Computed values

When Ba6Mg23 in Fm-3m is calculated with r2SCAN (remark: the magnetic order is undecided), the net spin moment is 0.03 μB/atom.
We ran r²SCAN+rVV10 on Y6As5Te in C2/m and found that its net spin moment is 0.00 μB/atom.